{"formula": "monoclinic Cu2ZnGeTe3S", "sg": "Cm, No. 8", "case": "+1.2% uniaxial strain along [010]", "xc": "r2SCAN+rVV10", "volume per atom [Å3/atom]": 24.5}
{"formula": "cubic ZrAgZn4", "sg": "F-43m, No. 216", "xc": "MACE-MPA-0 (machine-learned potential)", "volume per atom [Å3/atom]": 16.3}